{"compound": "rhombohedral aluminum telluride AlTe", "space_group": "No. 160", "method": "r²SCAN+D4", "largest principal value of the r2SCAN BTE lattice thermal conductivity tensor at 300 K [W/(m·K)]": 25.00}
{"compound": "InGa3O6", "space_group": "R3", "system": "temperature: 900, bands: hse06, carriers: electrons, doping: 19", "method": "perturbation theory (r²SCAN)", "ε_∞ used in AMSET": 4.2}
{"compound": "AgMg2GaTe4", "space_group": "I-42m", "system": "temperature: 300, grain: 2", "method": "r²SCAN+rVV10", "κ_L along c at 300 K (r2SCAN-BTE) [W/(m·K)]": 2.46}
{"compound": "Pt8Si2B", "space_group": "C2/m", "system": "(11-1) surface", "method": "DFT-r2SCAN", "surface formation energy [J m-2]": 1.75}
{"compound": "orthorhombic NbCu3Te2Se2", "space_group": "No. 35", "method": "AMSET without the carriers' screening of phonons (r²SCAN's bands fitted to HSE06's, with spin-orbit coupling)", "μ_h (AMSET, 900 K) [cm²/Vs]": 113, "maximum p-type power factor at 900 K from AMSET [μW/(cm K²)]": 25.4, "AMSET thermopower at 900 K for 10¹⁹ cm⁻³ hole doping [μV/K]": 392, "peak p-type ZT at 900 K with an assumed lattice thermal conductivity": 1.37, "AMSET hole mobility along the second-best axis at 900 K [cm²/Vs]": 102, "hole POP scattering rate at 900 K (undoped crystal) [per ps]": 20.5}
{"compound": "tetragonal sodium gadolinium sulfide NaGd4S5", "space_group": "No. 87", "method": "DFT-r2SCAN", "volume per atom [Å³ per atom]": 22.0}
{"compound": "FeBi2", "space_group": "I4/mcm", "method": "DFT-r2SCAN", "maximum magnetic moment on an individual atom [μ_B]": 3.00, "saturation magnetic polarisation J_s [T]": 0.00, "absolute spin polarisation at the Fermi level [%]": 0.00, "magnetic energy difference ΔE = E_other − E_FM (lowest-energy other order) [meV per magnetic atom]": -24}
{"compound": "tetragonal MgAg2GeSe4", "space_group": "No. 82", "method": "r²SCAN+rVV10", "magnetic moment [Bohr magnetons per atom]": 0.00}
{"compound": "orthorhombic NbNi4 intermetallic", "space_group": "No. 74", "method": "DFT-r2SCAN", "CIELAB a* − b*": -3.4}
{"compound": "rhombohedral Na8Au3 intermetallic", "space_group": "No. 166", "method": "r²SCAN+rVV10", "mean interband contribution to Im ε between 800 and 2500 nm": 31.5, "average C_abs/V of a small sphere in water (λ = 700–1350 nm) [μm² per μm³]": 4.3, "average C_abs/V of a small sphere in water (λ = 400–700 nm) [μm² per μm³]": 59.0}
{"compound": "scheelite HoAsO4", "method": "r²SCAN+rVV10", "ΔE_f [eV atom⁻¹]": -2.72}
{"compound": "monoclinic Cu3AsSe2S2", "space_group": "No. 5", "method": "DFT-HSE06", "calculated direct band gap [eV]": 0.37}